At the DFT (PBEsol) level, Pb2CdS2Se (P-3m1) shows a length of lattice vector a of 4.097 Å, a unit-cell edge length c of 10.03 Å, a density ρ of 7.631 g/cm³, a ⟨dNN⟩ of 2.858 Å and a minimum distance between any two atoms of 2.752 Å.